Computed values

[r²SCAN] NbZr₂Mg (P4/mmm, #123): average volume per atom = 21 Å3/atom
[r²SCAN+rVV10] InFr₂Br₅ (I4mm, #107): average volume per atom = 41 Å3/atom
[r²SCAN+rVV10] C14H12Br2N2Pb (C2/c): average volume per atom = 12 Å3/atom
[r²SCAN] Ag₈Pd₄Sr (I4/mmm, #139): average volume per atom = 18 Å3/atom